First-principles data

Al7BN8 [Cm], Ta on Al's site, an ordered alloy, on the 4b site with 4 N neighbours at a mean 1.90 Å; DD-RSH-CAM; r_min(Ta–N), charge state q = -2 2.02 Å; Ta displacement from the ideal lattice site, charge state -2 0.20 Å